Relaxed structures from a DFT study of interstitial O near the interface of amorphous HfO2 on amorphous Al2O3

They can include metastable forms and reference structures, such as a clean host or a free molecule. Learned potentials proposed many of the starting structures, and made any amorphous part.

A periodic cell (Al52Hf40O159, charge +1, net moment 1 μB), relaxed in r2SCAN:
251
Lattice="11 0 0 0 11 0 0 0 23.3476" pbc="T T T"
Al 3.27 7.215 0.023
O 6.6 2.825 0.051
O 0.71 4.572 0.115
Hf 10.985 6.63 0.197
Hf 4.671 2.348 0.446
Hf 1.237 9.575 0.447
O 9.609 3.075 0.458
O 3.695 5.508 0.535
O 2.407 0.228 0.643
O 7.085 7.324 0.653
Hf 8.122 1.77 0.808
Hf 8.03 9.045 1.038
Hf 4.489 10.03 1.025
O 10.076 8.347 1.092
O 1.708 7.636 1.156
O 4.377 7.878 1.358
O 8.674 0 1.638
O 7.46 5.05 1.603
O 0.945 1.982 1.686
O 6.311 9.923 1.788
Hf 5.311 5.868 1.864
O 5.029 3.827 1.988
O 10.204 5.763 1.977
O 4.42 1.236 2.061
Hf 0.027 3.82 2.101
O 0.899 9.849 2.438
O 7.096 1.793 2.654
O 3.435 9.992 2.729
Hf 2.345 0.793 2.798
O 1.598 4.401 3.037
Hf 2.844 8.046 3.106
Hf 10.611 8.289 3.118
O 8.387 8.979 3.144
Hf 8.379 5.283 3.342
O 3.85 6.316 3.328
Hf 7.403 10.907 3.39
O 9.525 3.536 3.515
O 6.53 6.457 3.542
Hf 5.279 2.66 3.66
O 1.15 7.17 3.7
O 3.467 1.868 4.177
O 9.386 6.952 4.202
O 7.065 3.984 4.356
O 8.95 0.562 4.549
O 1.246 0.882 4.481
O 4.478 4.252 4.61
Hf 2.562 5.167 4.572
Hf 7.42 7.942 4.743
O 6.322 9.751 4.72
O 10.73 9.148 4.946
Hf 8.385 2.531 5.048
O 3.162 8.502 5.02
O 6.441 1.581 5.179
Hf 10.753 0.084 5.486
O 1.876 3.53 5.578
Hf 5.687 5.564 5.639
O 7.718 6.057 5.777
O 5.717 7.591 5.887
O 1.288 6.066 6.025
Hf 4.621 9.301 6.016
O 4.163 0.283 6.101
Hf 2.608 1.652 6.112
O 10.018 5.089 6.143
Hf 10.473 7.195 6.085
O 10.28 2.098 6.195
O 8.549 8.625 6.227
O 3.782 5.838 6.477
O 1.422 0.016 6.848
O 8.072 3.173 6.914
O 4.318 2.837 7.013
Hf 0.602 4.136 7.008
Hf 5.647 1.259 7.185
O 0.859 8.229 7.296
O 9.906 10.622 7.417
Hf 8.388 5.111 7.499
O 7.715 0.815 7.56
O 6.24 5.051 7.557
Hf 2.519 6.966 7.567
Hf 7.923 9.828 7.62
O 5.868 10.112 7.695
O 3.661 8.703 7.839
O 1.588 2.442 7.851
O 9.545 6.935 7.867
Hf 9.422 1.794 8.079
O 10.042 3.807 8.427
O 1.451 5.38 8.394
Hf 0.676 9.954 8.362
Hf 4.821 4.065 8.603
O 3.874 0.795 8.693
O 5.975 2.413 8.917
O 3.965 6.029 9.293
O -0.001 0.804 9.379
O 8.462 9.254 9.406
Hf 4.301 9.91 9.4
Hf 2.207 1.676 9.627
O 8.366 5.48 9.571
O 3.147 3.579 9.696
O 2.139 10.349 9.781
Hf 9.419 7.291 9.876
O 1.945 7.424 9.868
O 8.866 2.164 10.009
O 5.862 8.44 10
O 0.049 8.607 9.954
Hf 2.08 5.249 10.291
O 0.782 3.721 10.529
Hf 9.579 4.029 10.525
O 5.851 10.94 10.454
O 5.582 4.043 10.789
Hf 5.598 1.91 10.854
Hf 4.697 7.066 10.882
O 10.588 6.007 10.982
O 3.653 8.809 11.142
Hf 7.279 9.612 11.084
O 3.717 1.551 11.244
Hf 10.187 0.861 11.297
Hf 1.54 8.946 11.426
O 8.425 7.87 11.519
O 1.289 1.432 11.606
O 8.25 0.28 11.779
O 3.181 6.039 11.922
O 6.231 6.453 12.048
O 10.181 2.706 12.135
O 8.266 4.394 12.057
Al 6.539 4.689 12.085
O 10.972 10.12 12.087
Al 0.894 3.162 12.227
Al 2.761 1.216 12.727
O 6.47 2.103 12.681
Al 10.769 6.261 12.758
O 1.111 7.463 12.836
Al 7.543 7.311 12.998
O 6.846 9.068 12.996
O 0.713 4.783 13.055
O 2.153 10.42 13.165
Al 8.127 1.331 13.332
O 2.272 2.908 13.357
O 9.105 6.298 13.55
O 4.264 0.626 13.62
Al 2.75 6.608 13.6
O 9.834 0.722 13.676
O 6.604 4.564 13.873
Al 0.348 10.668 13.857
Al 8.393 4.519 13.992
O 3.563 8.187 13.961
Al 5.629 1.546 14.18
Al 3.602 10.004 14.248
O 8.639 2.785 14.31
O 4.389 5.846 14.42
O 7.021 0.465 14.506
Al 1.555 4.082 14.667
O 6.778 7.269 14.737
Al 6.845 9.701 14.659
O 0.9 1.183 14.859
Al 10.243 2.103 14.9
Al 4.915 7.509 14.991
Al 5.391 4.597 15.129
O 1.974 5.83 15.052
O 10.845 9.593 15.151
O 10.851 3.806 15.296
O 5.187 9.482 15.269
O 5.222 2.787 15.386
O 8.242 9.15 15.595
O 8.447 5.178 15.792
O 3.087 10.803 15.753
Al 8.228 7.27 15.893
Al 2.216 1.337 16.038
O 2.408 3.19 15.989
O 10.008 7.053 16.184
O 9.692 1.19 16.313
Al 9.347 10.389 16.312
Al 10.266 5.159 16.424
Al 0.1 8.422 16.45
O 4.333 7.3 16.651
Al 2.305 6.23 16.794
O 5.873 4.861 16.874
Al 4.378 10.299 16.971
O 1.675 7.904 17.103
Al 5.535 2.387 17.159
O 5.35 0.707 17.306
Al 7.665 4.632 17.334
O 0.75 5.477 17.335
O 7.283 2.82 17.358
O 7.379 7.109 17.479
Al 8.545 1.622 17.55
O 10.404 9.68 17.559
O 8.055 10.94 17.576
O 2.539 1.543 17.744
Al 2.568 3.378 17.788
Al 5.634 7.59 17.793
O 9.607 4.341 17.924
O 3.22 5.157 17.891
O 5.558 9.31 17.964
O 3.015 10.077 18.179
O 4.445 3.15 18.417
Al 4.932 4.957 18.457
Al 2.198 8.645 18.631
Al 6.888 10.232 18.656
O 1.19 3.529 18.958
Al 0.171 5.029 19.017
O 9.184 2.002 19.13
O 7.636 5.063 19.087
Al 10.8 10.38 19.124
O 5.331 6.569 19.167
Al 2.786 0.512 19.257
Al 8.006 6.933 19.269
O 9.736 6.872 19.446
O 0.937 0.624 19.545
O 7.624 8.824 19.485
Al 8.84 3.782 19.603
O 0.744 8.975 19.572
O 1.143 6.267 19.92
O 3.106 7.952 19.942
O 6.794 0.399 20.05
Al 1.056 2.289 20.208
O 2.804 2.003 20.309
O 5.39 4.434 20.277
Al 0.022 7.577 20.348
O 9.56 10.649 20.319
Al 4.026 3.222 20.43
Al 8.387 1.149 20.505
O 10.267 4.266 20.538
O 3.915 10.677 20.503
Al 2.704 6.351 20.771
O 7.947 2.933 20.963
Al 5.707 6.089 20.996
O 7.26 6.952 20.99
O 3.006 4.573 21.137
Al 7.235 8.69 21.196
Al 4.007 8.947 21.157
Al 5.435 0.32 21.326
O 5.15 2.258 21.436
O 5.696 9.388 21.619
Al 6.464 3.483 21.687
O 4.32 6.995 21.737
O 0.475 2.429 21.898
O 10.927 8.315 22.017
Al 9.888 10.068 21.957
O 8.713 0.739 22.3
Al 10.343 3.886 22.331
O 6.394 5.116 22.42
O 1.876 6.449 22.386
O 8.444 9.15 22.382
O 7.296 0.456 22.705
O 9.409 5.608 22.707
O 3.109 9.029 22.792
O 0.158 10.934 22.829
Al 2.471 4.613 22.893
O 4.933 0.442 23.048
O 2.796 2.851 23.238
Al 1.329 1.587 23.294
Al 7.745 5.801 23.341

A periodic cell (Al52Hf40O159, charge +1, net moment 1 μB), relaxed in r2SCAN:
251
Lattice="11 0 0 0 11 0 0 0 23.3476" pbc="T T T"
Al 3.27 7.215 0.022
O 6.601 2.827 0.052
O 0.711 4.572 0.114
Hf 10.986 6.631 0.194
Hf 4.672 2.352 0.446
Hf 1.236 9.573 0.446
O 9.61 3.076 0.458
O 3.696 5.508 0.534
O 2.406 0.227 0.645
O 7.087 7.325 0.655
Hf 8.123 1.771 0.809
Hf 8.031 9.048 1.035
Hf 4.49 10.031 1.023
O 10.079 8.35 1.09
O 1.709 7.632 1.155
O 4.376 7.88 1.356
O 8.677 0.002 1.64
O 7.462 5.051 1.604
O 0.945 1.983 1.686
O 6.313 9.925 1.786
Hf 5.311 5.87 1.864
O 5.031 3.83 1.988
O 10.21 5.77 1.979
O 4.421 1.241 2.061
Hf 0.027 3.822 2.099
O 0.907 9.838 2.441
O 7.097 1.794 2.655
O 3.442 9.995 2.731
Hf 2.347 0.794 2.798
O 1.6 4.398 3.036
Hf 2.843 8.051 3.104
Hf 10.614 8.276 3.115
O 8.387 8.976 3.141
Hf 8.377 5.282 3.346
O 3.85 6.319 3.326
Hf 7.404 10.906 3.389
O 9.525 3.537 3.515
O 6.529 6.456 3.543
Hf 5.279 2.662 3.661
O 1.156 7.162 3.7
O 3.468 1.869 4.178
O 9.385 6.949 4.203
O 7.065 3.984 4.357
O 8.95 0.56 4.55
O 1.247 0.881 4.48
O 4.477 4.255 4.608
Hf 2.559 5.172 4.569
Hf 7.42 7.943 4.742
O 6.322 9.75 4.719
O 10.732 9.142 4.942
Hf 8.387 2.529 5.047
O 3.16 8.504 5.019
O 6.441 1.581 5.18
Hf 10.754 0.079 5.484
O 1.876 3.532 5.577
Hf 5.686 5.565 5.639
O 7.717 6.057 5.777
O 5.717 7.592 5.887
O 1.286 6.067 6.027
Hf 4.621 9.302 6.015
O 4.163 0.283 6.102
Hf 2.607 1.653 6.111
O 10.017 5.088 6.143
Hf 10.47 7.196 6.086
O 10.28 2.095 6.194
O 8.549 8.625 6.225
O 3.78 5.841 6.475
O 1.422 0.015 6.847
O 8.073 3.172 6.914
O 4.319 2.837 7.013
Hf 0.603 4.137 7.007
Hf 5.647 1.259 7.184
O 0.858 8.229 7.297
O 9.907 10.62 7.415
Hf 8.387 5.109 7.499
O 7.716 0.813 7.561
O 6.239 5.051 7.558
Hf 2.518 6.967 7.567
Hf 7.923 9.827 7.62
O 5.868 10.111 7.695
O 3.66 8.703 7.838
O 1.588 2.442 7.85
O 9.542 6.935 7.868
Hf 9.424 1.792 8.078
O 10.043 3.806 8.427
O 1.451 5.38 8.395
Hf 0.676 9.954 8.362
Hf 4.822 4.064 8.604
O 3.874 0.794 8.692
O 5.975 2.412 8.918
O 3.966 6.028 9.293
O 0 0.803 9.378
O 8.463 9.253 9.406
Hf 4.302 9.909 9.399
Hf 2.209 1.676 9.626
O 8.367 5.478 9.572
O 3.146 3.579 9.696
O 2.14 10.349 9.782
Hf 9.421 7.29 9.876
O 1.946 7.424 9.868
O 8.866 2.162 10.009
O 5.863 8.438 10
O 0.049 8.607 9.954
Hf 2.08 5.248 10.292
O 0.782 3.721 10.529
Hf 9.58 4.027 10.525
O 5.852 10.938 10.453
O 5.583 4.042 10.791
Hf 5.601 1.908 10.855
Hf 4.698 7.064 10.881
O 10.59 6.007 10.982
O 3.654 8.808 11.141
Hf 7.28 9.611 11.084
O 3.719 1.552 11.243
Hf 10.189 0.86 11.297
Hf 1.542 8.945 11.425
O 8.426 7.868 11.518
O 1.292 1.431 11.605
O 8.252 0.278 11.78
O 3.182 6.038 11.921
O 6.232 6.451 12.049
O 10.183 2.704 12.136
O 8.268 4.394 12.059
Al 6.54 4.688 12.087
O 10.974 10.119 12.088
Al 0.895 3.16 12.226
Al 2.764 1.216 12.726
O 6.474 2.102 12.681
Al 10.771 6.261 12.758
O 1.113 7.462 12.835
Al 7.545 7.309 12.998
O 6.847 9.066 12.996
O 0.714 4.782 13.055
O 2.156 10.42 13.167
Al 8.13 1.329 13.334
O 2.274 2.907 13.357
O 4.269 0.625 13.615
O 9.107 6.298 13.55
Al 2.751 6.607 13.598
O 9.836 0.721 13.678
O 6.606 4.56 13.875
Al 0.35 10.667 13.858
Al 8.395 4.517 13.994
O 3.566 8.186 13.96
Al 5.632 1.545 14.179
Al 3.607 10.003 14.247
O 8.642 2.784 14.312
O 4.391 5.842 14.419
O 7.023 0.464 14.507
Al 1.557 4.083 14.667
O 6.78 7.268 14.737
Al 6.847 9.699 14.659
O 0.903 1.182 14.859
Al 10.246 2.103 14.902
Al 4.917 7.506 14.989
Al 5.391 4.593 15.13
O 1.977 5.83 15.051
O 10.849 9.593 15.152
O 10.854 3.805 15.296
O 5.189 9.48 15.269
O 5.224 2.781 15.39
O 8.245 9.149 15.594
O 8.45 5.177 15.793
O 3.095 10.809 15.752
Al 8.231 7.269 15.893
Al 2.219 1.34 16.037
O 2.412 3.191 15.988
O 10.01 7.052 16.184
O 9.697 1.19 16.315
Al 9.349 10.388 16.313
Al 10.27 5.159 16.425
Al 0.102 8.421 16.451
O 4.331 7.295 16.649
Al 2.313 6.232 16.793
O 5.875 4.86 16.874
Al 4.379 10.3 16.973
O 1.677 7.904 17.103
Al 5.54 2.382 17.163
O 5.359 0.702 17.324
Al 7.666 4.634 17.334
O 0.756 5.476 17.334
O 7.286 2.821 17.358
O 7.379 7.108 17.477
Al 8.549 1.623 17.551
O 10.405 9.679 17.559
O 8.056 10.941 17.576
O 2.546 1.544 17.742
Al 2.572 3.379 17.787
Al 5.633 7.587 17.791
O 9.612 4.344 17.927
O 3.223 5.156 17.892
O 5.555 9.306 17.961
O 3.014 10.078 18.177
O 4.449 3.149 18.418
Al 4.935 4.955 18.458
Al 2.199 8.646 18.631
Al 6.879 10.24 18.651
O 1.195 3.526 18.957
Al 0.177 5.026 19.014
O 9.186 2.004 19.131
O 7.638 5.064 19.087
Al 10.801 10.38 19.124
O 5.331 6.568 19.166
Al 2.788 0.513 19.256
Al 8.004 6.939 19.268
O 9.733 6.883 19.448
O 0.939 0.625 19.542
O 7.616 8.83 19.481
Al 8.842 3.785 19.603
O 0.747 8.978 19.574
O 1.143 6.269 19.918
O 3.108 7.952 19.94
O 6.795 0.402 20.052
Al 1.058 2.288 20.209
O 2.806 2.002 20.31
O 5.392 4.434 20.278
Al 0.023 7.579 20.347
O 9.562 10.651 20.319
Al 4.028 3.222 20.43
Al 8.388 1.15 20.505
O 10.271 4.268 20.537
O 3.918 10.677 20.501
Al 2.706 6.351 20.768
O 7.95 2.936 20.965
Al 5.709 6.09 20.996
O 7.259 6.956 20.988
O 3.007 4.573 21.136
Al 7.234 8.694 21.193
Al 4.008 8.948 21.157
Al 5.435 0.322 21.327
O 5.152 2.26 21.437
O 5.695 9.39 21.624
Al 6.467 3.485 21.688
O 4.321 6.996 21.736
O 0.476 2.429 21.898
O 10.931 8.316 22.018
Al 9.889 10.07 21.956
O 8.711 0.74 22.301
Al 10.344 3.886 22.33
O 6.396 5.119 22.42
O 1.877 6.448 22.383
O 8.446 9.149 22.379
O 7.296 0.454 22.709
O 9.409 5.608 22.708
O 3.108 9.029 22.791
O 0.158 10.935 22.831
Al 2.472 4.614 22.892
O 4.929 0.446 23.048
O 2.796 2.851 23.237
Al 1.329 1.587 23.295
Al 7.746 5.803 23.343

A periodic cell (Al52Hf40O159, charge +2), relaxed in r2SCAN:
251
Lattice="11 0 0 0 11 0 0 0 23.3476" pbc="T T T"
Al 1.511 1.891 0.005
Al 7.762 5.761 0.012
Al 3.287 7.304 0.019
O 0.76 4.618 0.109
Hf 10.973 6.667 0.165
O 2.384 0.429 0.546
Hf 4.743 2.362 0.461
O 9.702 3.106 0.526
O 3.715 5.607 0.556
Hf 1.29 9.749 0.58
O 7.096 7.286 0.682
Hf 8.226 1.852 0.958
Hf 4.538 10.06 0.987
O 1.682 7.752 1.146
O 10.026 8.312 1.08
Hf 8.038 9.025 1.075
O 4.419 7.913 1.363
O 8.664 0.028 1.621
O 7.484 5 1.611
O 1.047 2.131 1.73
O 6.326 9.93 1.815
Hf 5.348 5.92 1.867
O 5.081 3.833 1.962
O 10.206 5.797 1.975
O 4.462 1.215 2.051
Hf 0.061 3.928 2.155
O 0.691 10.049 2.464
O 3.223 10 2.486
O 7.123 1.842 2.684
Hf 2.357 0.889 2.814
O 1.634 4.513 3.071
Hf 2.889 8.031 3.076
Hf 10.624 8.354 3.123
O 8.411 9.032 3.17
O 3.907 6.329 3.345
Hf 8.393 5.31 3.365
Hf 7.412 10.932 3.435
O 9.546 3.555 3.517
O 6.581 6.497 3.515
Hf 5.324 2.699 3.688
O 1.181 7.253 3.699
O 3.514 1.9 4.175
O 9.406 6.983 4.197
O 7.089 4.008 4.372
O 8.983 0.592 4.537
O 1.289 0.94 4.502
O 4.516 4.275 4.633
Hf 2.609 5.198 4.639
Hf 7.448 7.963 4.76
O 6.365 9.781 4.762
O 3.238 8.683 4.891
O 10.745 9.16 4.976
Hf 8.417 2.554 5.071
O 6.474 1.585 5.161
Hf 10.79 0.103 5.484
O 1.919 3.547 5.592
Hf 5.703 5.59 5.684
O 7.731 6.077 5.781
O 5.74 7.616 5.882
O 1.29 6.078 6.045
Hf 4.642 9.321 6.049
O 4.199 0.307 6.097
Hf 2.643 1.664 6.142
O 10.018 5.083 6.122
Hf 10.49 7.206 6.09
O 10.298 2.122 6.199
O 8.577 8.617 6.248
O 3.784 5.934 6.451
O 1.437 0.027 6.846
O 8.074 3.181 6.928
O 4.355 2.853 7.031
Hf 0.6 4.131 7.002
Hf 5.672 1.268 7.202
O 0.884 8.233 7.311
O 9.917 10.64 7.406
O 7.737 0.827 7.538
Hf 8.405 5.117 7.509
O 6.25 5.054 7.57
Hf 7.934 9.841 7.615
Hf 2.505 6.966 7.651
O 5.883 10.132 7.714
O 1.597 2.439 7.847
O 3.67 8.707 7.837
O 9.58 6.918 7.872
Hf 9.438 1.797 8.091
O 10.049 3.815 8.43
O 1.477 5.33 8.396
Hf 0.668 9.96 8.37
O 3.87 0.797 8.68
Hf 4.867 4.045 8.667
O 6.006 2.375 8.949
O 4.04 5.97 9.3
O 0.009 0.817 9.377
O 8.438 9.246 9.397
Hf 4.295 9.918 9.411
Hf 2.209 1.673 9.636
O 8.368 5.478 9.57
O 3.16 3.552 9.697
O 2.14 10.34 9.774
O 2.031 7.342 9.887
Hf 9.428 7.302 9.878
O 0.004 8.667 9.938
O 8.876 2.161 10.012
O 5.843 8.435 10.002
Hf 2.107 5.241 10.302
O 0.781 3.727 10.539
Hf 9.58 4.03 10.533
O 5.846 10.924 10.457
O 5.586 4.002 10.803
Hf 5.603 1.876 10.885
Hf 4.658 7.079 10.881
O 10.569 6.012 10.994
Hf 7.269 9.594 11.083
O 3.714 1.52 11.245
O 3.649 8.844 11.168
Hf 10.188 0.849 11.302
Hf 1.532 8.9 11.378
O 8.411 7.856 11.515
O 1.287 1.421 11.608
O 8.246 0.264 11.775
O 3.201 5.999 11.953
O 6.201 6.443 12.045
O 10.18 2.697 12.143
O 8.25 4.384 12.062
Al 6.521 4.687 12.091
O 10.981 10.101 12.079
Al 0.893 3.153 12.229
Al 2.754 1.188 12.73
O 6.473 2.067 12.704
Al 10.756 6.25 12.767
O 1.11 7.443 12.833
Al 7.525 7.295 12.987
O 6.831 9.05 12.996
O 0.711 4.776 13.062
O 2.146 10.402 13.181
Al 8.123 1.295 13.34
O 2.271 2.889 13.361
O 4.27 0.593 13.609
O 9.085 6.284 13.558
Al 2.719 6.597 13.594
O 9.838 0.697 13.665
O 6.578 4.522 13.878
Al 0.351 10.636 13.853
Al 8.375 4.487 13.986
O 3.56 8.158 13.964
Al 5.63 1.502 14.19
Al 3.601 9.98 14.247
O 8.63 2.755 14.314
O 4.373 5.795 14.438
O 7.022 0.427 14.527
Al 1.552 4.071 14.664
O 6.756 7.244 14.727
Al 6.832 9.661 14.664
O 0.897 1.159 14.859
Al 10.244 2.078 14.886
Al 4.902 7.469 14.983
Al 5.369 4.532 15.139
O 1.971 5.821 15.055
O 10.835 9.569 15.154
O 10.847 3.779 15.286
O 5.176 9.449 15.29
O 5.219 2.712 15.429
O 8.233 9.113 15.597
O 8.432 5.142 15.791
O 3.111 10.814 15.756
Al 8.213 7.235 15.876
Al 2.209 1.332 16.03
O 2.411 3.18 15.985
O 9.994 7.017 16.173
O 9.693 1.154 16.295
Al 9.337 10.357 16.304
Al 10.258 5.128 16.406
Al 0.077 8.39 16.447
O 4.279 7.245 16.638
Al 2.324 6.222 16.794
O 5.857 4.82 16.874
Al 4.34 10.277 16.996
O 1.641 7.876 17.127
Al 5.533 2.323 17.205
Al 7.643 4.587 17.316
O 0.755 5.432 17.308
O 5.381 0.633 17.444
O 7.278 2.777 17.381
O 7.328 7.086 17.448
Al 8.562 1.595 17.534
O 10.389 9.655 17.565
O 8.045 10.92 17.575
O 2.541 1.536 17.74
Al 2.559 3.368 17.781
Al 5.589 7.552 17.773
O 9.611 4.273 17.909
O 3.214 5.13 17.904
O 5.48 9.257 17.983
O 2.944 10.078 18.177
O 4.442 3.122 18.442
Al 4.928 4.927 18.457
Al 2.135 8.65 18.641
Al 6.795 10.261 18.601
O 1.186 3.49 18.951
Al 0.164 4.969 18.969
O 9.228 1.939 19.116
O 7.623 5.03 19.062
Al 10.748 10.371 19.136
O 5.312 6.547 19.163
Al 7.959 6.915 19.215
Al 2.732 0.52 19.253
O 9.697 6.77 19.27
O 7.577 8.825 19.441
O 0.891 0.617 19.555
Al 8.845 3.747 19.569
O 0.674 8.944 19.607
O 1.129 6.212 19.884
O 3.067 7.967 19.939
O 6.766 0.381 20.064
Al 1.012 2.281 20.23
Al 10.942 7.458 20.205
O 2.767 2.006 20.335
O 5.379 4.433 20.287
Al 3.984 3.237 20.44
O 9.505 10.577 20.361
Al 8.382 1.102 20.454
O 10.275 4.195 20.537
O 3.861 10.687 20.48
Al 2.68 6.377 20.748
O 7.897 2.9 20.863
Al 5.692 6.099 20.992
O 7.251 6.961 20.967
O 3.002 4.62 21.137
Al 7.177 8.71 21.149
Al 3.977 8.963 21.147
Al 5.352 0.342 21.268
O 5.122 2.276 21.441
Al 6.455 3.493 21.609
O 5.658 9.423 21.594
O 4.326 7.035 21.725
O 10.628 8.011 21.857
Al 9.913 9.693 21.856
O 0.512 2.426 21.96
O 8.692 0.967 22.304
Al 10.373 3.907 22.357
O 6.408 5.098 22.415
O 1.893 6.533 22.381
O 8.297 9.262 22.4
O 7.4 0.666 22.708
O 9.41 5.541 22.72
O 3.152 9.1 22.807
O 0.026 10.607 22.776
Al 2.518 4.74 22.899
O 5 0.466 23.023
O 6.69 2.795 23.34
O 2.922 3.011 23.255
